Simulation summary

Crystal; Symmetry; Method; Remark; Result
orthorhombic Ca2SnO4(111) deposited on tetragonal AgAuF4(101); -; r2SCAN+rVV10 with HSE06 band edges; -; "valence offset (film less substrate) 0.788 eV; conduction offset (film less substrate) 2.96 eV"
CF on TiNBr; -; r2SCAN+rVV10 with HSE06 band edges; -; electron barrier from the lower sheet into the upper 1.23 eV
TiAl(101) on a LiYF4(112) substrate; -; r2SCAN+rVV10; -; spacing 1.84 Å
Pm-3m KMgH3(110) on Fd-3m Si(100), fit 3; -; r2SCAN+rVV10; -; shortest distance across 1.51 Å
B2 VTc(110) on a δ-ZnCl2(010) substrate; -; r2SCAN+rVV10; -; "shortest distance across 2.36 Å; interface dipole 0.103 eV"
InSe/BiOBr bilayer; -; r2SCAN+rVV10; -; "binding energy 11.0 meV/Å²; spacing 3.48 Å; interface dipole 0.0449 eV"
tetragonal CuZn2GaS4; I-42m; r²SCAN; -; bulk modulus 82 GPa
cubic TiC(100) on a tetragonal ZnGa2Te4(100) substrate; -; r2SCAN+rVV10 with HSE06 band edges; this method failed a lab check: a barrier's change between two metals on one substrate; "electron barrier 0.198 eV; hole barrier 1.34 eV"
tetragonal Cu2ZnSnSe4(100) on a cubic C(100) substrate; -; r2SCAN+rVV10; -; shortest distance across 1.97 Å
P-3m1 HfS2(0001) on P42/mnm SnO2(100); -; r2SCAN+rVV10; -; "work of separation 0.290 J/m²; shortest distance across 3.06 Å; interface dipole -0.402 eV"
Fd-3m Si(110) on Pm-3m BaSnO3(100), fit 2; -; r2SCAN+rVV10; -; "work of separation 2.39 J/m²; shortest distance across 1.65 Å; interface dipole 1.35 eV"
bcc Na(100) on a CsCl-type NdHg(110) substrate, fit 2; -; r2SCAN+rVV10; -; "work of separation 0.772 J/m²; shortest distance across 3.01 Å; contact potential -0.778 eV"
half-Heusler ZrCoBi(100) on an orthorhombic PbZrO3(001) substrate; -; r2SCAN+rVV10; -; "work of separation 1.85 J/m²; shortest distance across 1.87 Å; interface dipole 0.473 eV"
α-Cr2O3(0001) on a rhombohedral Ga2O3(0001) substrate; -; r2SCAN+rVV10; -; "work of separation 3.44 J/m²; shortest distance across 2.03 Å; interface dipole -0.200 eV"
cubic Fe(110) on a monoclinic LaTaO4(100) substrate; -; r2SCAN+rVV10; -; "shortest distance across 1.97 Å; interface dipole 2.83 eV"
tetragonal Zr2Zn2Al; I4/mmm; r²SCAN; -; bulk modulus 107 GPa